| Formula | Space group | System | Theory | Result |
|---|---|---|---|---|
| rhombohedral ordered Hf₁.₅Ti₁.₅N₂ | R32 | P = 4 GPa | PBEsol | volume 12 Å³ per atom |
| tetragonal MoWFe₂Ga₄Ge₄ | I-42m | - | PBEsol | magnetic moment 0.4 μB per atom |
| cubic KRbMn₂F₆ | Fm-3m | biaxial ε∥ = +2.25%, (001) plane | PBE | density 3.600 g/cm³; mean distance to the nearest neighbour 2.322 Å; shortest distance from F to its first shell of neighbours 2.103 Å; longest distance from F to its first shell of neighbours 2.186 Å; strain normal to the (001) plane -1.627 % |
| trigonal SrBa₂F₆ | P-3m1 | - | PBE | calculated band gap 6.4 eV |